According to r2SCAN, lead at the Σ7 (321)[1̄11] symmetric tilt grain boundary in fcc aluminum (solute on the roomiest Al site, 1.19 nm² of boundary per solute atom) (remark: this method missed its lab check) has a segregation energy ΔE_seg from a bulk Al substitutional site (negative if bound) of -1.17 eV.